{"compound": "cubic strontium titanate", "system": "point defect Pt(i)", "method": "HSE", "Pt–O nearest-neighbour bond length for charge +4 [angstrom]": 1.91, "Pt–O nearest-neighbour bond length for charge +3 [angstrom]": 1.91, "Pt–O nearest-neighbour bond length for charge +2 [angstrom]": 2.01}